[r²SCAN+rVV10] Ba6Mg7F26 (space group Immm), (011) surface: specific surface energy = 0.84 J/m2
[r²SCAN+rVV10] TlCuSc2S4 (space group P2/m), (001) surface: specific surface energy = 0.31 J/m2
[DFT-r2SCAN] (11-21)-oriented hexagonal Co5Ge surface (space group P-62m): specific surface energy = 1.99 J/m2
[DFT-r2SCAN] (110)-oriented tetragonal Y2MgCu2 surface (space group P4/mbm): specific surface energy = 1.17 J/m2
[r²SCAN+rVV10] (102)-oriented chalcopyrite zinc silicon diphosphide surface: specific surface energy = 1.16 J/m2
[DFT-PBEsol] La3Lu3MoSb2 (space group P-62m), (10-10) surface: specific surface energy = 0.97 J/m2
[DFT-r2SCAN] (0001)-oriented rhombohedral Li4BiNb3O12 surface (space group R3): specific surface energy = 0.82 J/m2
[DFT-r2SCAN] Ag3PS4 (space group Pmn21), (101) surface: specific surface energy = 0.29 J/m2